Computed values

HSE06 ΔSCF on r2SCAN geometries predicts that Na on Cd's site next to a vacancy of Te in zinc-blende CdTe in F-43m (charge +1, atom: Cd with 3 Te at 2.76 Å, 3.6 Å from the defect) (remark: such values missed their lab check, which had only other elements) has a core-level Cd 3d binding-energy shift (relative to the perfect crystal) of 0.80 eV.